Calculated properties

Compound	Case	Functional	Remark	In 3d ΔBE spread (1σ over the 5 selected sites that are In) [eV]	Zn 2p ΔBE spread (1σ over the 7 selected sites that are Zn) [eV]
non-crystalline InGaZnO4 formed by cooling at 3 kelvin per picosecond	nearest metal to an H on metal at an O vacancy holding one H (charge +1)	r2SCAN ΔSCF	not checked against measurements; a learned potential made the glass; some sites include a lasting rearrangement of the glass	0.41	0.31